Computed values

## CaCu2Ga (R-3m), on the lattice of CaCu2Al
MACE-MPA-0 (machine-learned potential) results
bulk modulus K: 48 GPa

## BaLi4Sb2 (R-3m), +6.75% shear strain between [0001] and [11-20]
TASK results
theoretical band gap: 1.5 eV

## Pd7Mn3 (C2/m), spins ferromagnetic
LDA results
density of states N(E) averaged over approximately E_F ± 0.4 eV: 0.877 states/eV per atom
spin polarization near E_F: 25.53 %
maximum local spin moment: 3.974 μB

## PrCsS2 (R-3m), at 1 GPa
BEEF-vdW results
spin polarization near E_F: 100 %